Calculated properties

Compound & System & Theory & Remark & Result \\
\hline
the reaction cyclo[CH(O)CH2CHCHCHCH]* → cyclo[CCH2CH(O)CHCHCH]* + H* on Mo(110) & - & RPBE//rev-vdW-DF2 & - & activation barrier relative to the adsorbed reactant 0.63 eV \\
a-In–Ga–Zn–O with cation ratio In:Ga:Zn = 1:3:2 & O atom (bonded to 1 In, 2 Ga and 1 Zn; 3.31 Å from the defect) at an O vacancy holding one H (charge -1; as H on metal; the missing O was bonded to 2 Ga and 1 Zn; nearest metals Zn at 1.2 Å, Ga at 1.8 Å, Ga at 2.2 Å, Zn at 3.1 Å and Zn at 3.6 Å) & LAK on r²SCAN geometries & such values missed their lab check; a learned potential made the glass; metals trap two of the electrons, and in HSE06 such forms are almost never as stable as charge +1; includes a lasting rearrangement of the glass & ¹⁷O quadrupole coupling constant (C_Q) 2.68 MHz \\
Mo(NH2)(CO)5* → Mo(CO)5* + NH2* on the Mo/N-terminated β-Mo2N(001) surface & - & r²SCAN+rVV10//rev-vdW-DF2 & the same calculation in rev-vdW-DF2 missed its lab check & activation barrier relative to the adsorbed reactant 1.21 eV \\
bare, unpassivated (001) surface of the C54 polymorph of TiSi$_{2}$ & Cl atom (bonded to Si, and to Ti of the surface; one of 2 alike) of intact adsorbed SiCl4, at a coverage of 0.64/nm² & r²SCAN+rVV10 & the thin slab distorts; the surface is metastable, as it has a lower form; at best metastable, as a reacted form is lower & Cl–Si bond length 2.06 Å; Cl–Ti(surf) bond length 2.81 Å; height above the topmost non-hydrogen atom of the adsorbate-free surface 2.7 Å \\